Simulation summary

crystal; symmetry; theory; remark; result
Gd-Co-Ga compound Gd4Co3Ga16; P4/mmm; r²SCAN+DMFT at 600 K with a fixed double counting, paramagnetic, with an assumed rate for phonons; with mostly assumed scattering; "DMFT resistivity at 600 K 88 uOhm cm; Seebeck coefficient S at T = 600 K from dynamical mean-field theory -16.8 uV/K"
Mn-Fe-Ga compound MnFeGa2; P4/mmm; r²SCAN+DMFT at 600 K with a fixed double counting, paramagnetic, with an assumed rate for phonons; -; "DMFT resistivity at 600 K 161 uOhm cm; Seebeck coefficient S at T = 600 K from dynamical mean-field theory -4 uV/K"
chromium manganese boride (CrMnB2); Amm2; r²SCAN+DMFT at 600 K with a fixed double counting, paramagnetic, with an assumed rate for phonons; -; DMFT resistivity at 600 K 62 uOhm cm
Mn7Pd9; I4/mmm; r²SCAN+DMFT at 600 K with a fixed double counting, paramagnetic, with an assumed rate for phonons; -; "DMFT resistivity at 600 K 111 uOhm cm; Seebeck coefficient S at T = 600 K from dynamical mean-field theory 28.4 uV/K"
θ-Fe4Al13; C2/m; r²SCAN+DMFT at 600 K with a fixed double counting, paramagnetic, with an assumed rate for phonons; with mostly assumed scattering; "DMFT resistivity at 600 K 234 uOhm cm; paramagnetic-state thermoelectric power at 600 K from dynamical mean-field theory -18 uV/K"
manganese palladium antimonide (MnPdSb6); C2/m; r²SCAN+DMFT at 600 K with a fixed double counting, paramagnetic, with an assumed rate for phonons; -; "DMFT resistivity at 600 K 193 uOhm cm; Seebeck coefficient S at T = 600 K from dynamical mean-field theory 10.1 uV/K"
Fe7Ge4; Cmcm; r²SCAN+DMFT at 600 K with a fixed double counting, paramagnetic, with an assumed rate for phonons; -; "DMFT resistivity at 600 K 153 uOhm cm; paramagnetic-state thermoelectric power at 600 K from dynamical mean-field theory 15 uV/K"
iron cobalt germanide (Fe6CoGe); R-3m; r²SCAN+DMFT at 600 K with a fixed double counting, paramagnetic, with an assumed rate for phonons; -; "DMFT resistivity at 600 K 111 uOhm cm; Seebeck coefficient S at T = 600 K from dynamical mean-field theory 1.2 uV/K"
calcium thulium manganese silicide (CaTm3Mn4Si4); P4mm; r²SCAN+DMFT at 600 K with a fixed double counting, paramagnetic, with an assumed rate for phonons; -; "DMFT resistivity at 600 K 249 uOhm cm; Seebeck coefficient S at T = 600 K from dynamical mean-field theory -5 uV/K"
La-Co-Ga compound LaCo3Ga2; P6/mmm; r²SCAN+DMFT at 600 K with a fixed double counting, paramagnetic, with an assumed rate for phonons; with mostly assumed scattering; DMFT resistivity at 600 K 61 uOhm cm
bismuth ruthenium oxide (BiRu2O7); I212121; r²SCAN+DMFT at 600 K, paramagnetic, with an assumed rate for phonons; -; "DMFT resistivity at 600 K 177 uOhm cm; Seebeck coefficient S at T = 600 K from dynamical mean-field theory -0.4 uV/K"
HfFe6Ga6; Immm; r²SCAN+DMFT at 600 K with a fixed double counting, paramagnetic, with an assumed rate for phonons; -; DMFT resistivity at 600 K 142 uOhm cm